{"compound": "ZnMnO2", "space_group": "P3m1", "method": "r²SCAN+U", "volume per atom [Å^3/atom]": 13}
{"compound": "PrNi2Pt3", "space_group": "P6/mmm, hexagonal", "method": "r²SCAN, Reuss's bound at 300 K", "Reuss bulk modulus KR at room temperature (r2SCAN) [GPa]": 179.9}
{"compound": "Ba2ZnN2", "space_group": "I4/mmm, tetragonal", "method": "r²SCAN+rVV10", "bulk modulus K [GPa]": 62}
{"compound": "Rh2UO6", "space_group": "P-31m, trigonal", "method": "r²SCAN", "formation energy per atom [eV/atom]": -1.9}
{"compound": "TlCuSe", "space_group": "P4/nmm, tetragonal", "method": "PBE", "volume per atom [Å^3/atom]": 24}
{"compound": "Na2TiS3", "space_group": "Imm2, orthorhombic", "method": "G0W0@r²SCAN", "lowest direct r2SCAN+G0W0 bandgap [eV]": 2.75, "difference between the direct and fundamental band gaps (G0W0 from r2SCAN) [eV]": 0.00}
{"compound": "LiSrP", "space_group": "P63/mmc, hexagonal", "method": "r²SCAN+rVV10", "frequency of the lowest-lying optic mode at the zone centre [cm⁻¹]": 95, "highest phonon frequency at Γ with the non-analytical term correction [cm⁻¹]": 451, "mean infrared-active phonon frequency [cm⁻¹]": 149}
{"compound": "ordered ScBr1.5Cl1.5", "space_group": "R3, rhombohedral", "method": "r²SCAN+D4", "magnetic moment [Bohr magnetons per atom]": 0.0}
{"compound": "Ti2MnBe", "space_group": "Fm-3m, cubic", "method": "r²SCAN", "volume per atom [Å^3/atom]": 13}
{"compound": "cadmium gallium telluride", "space_group": "I-42m, tetragonal", "measured": "CdGa2Te4 (defect chalcopyrite, I-4): density = 5.77 g/cm³", "method": "r²SCAN+rVV10", "volumetric mass density [g cm⁻³]": 5.70, "energy relative to competing phases [meV/atom]": 17, "cohesive energy (E_coh) [eV/atom]": 2.91}
{"compound": "NaGeP", "space_group": "R3m, rhombohedral", "method": "r²SCAN", "high-frequency relative permittivity": 9.00}
{"compound": "ScNi2Al5", "space_group": "I4/mmm, tetragonal", "method": "r²SCAN, from the Fermi surface", "⟨ωp⟩ [eV]": 5.25}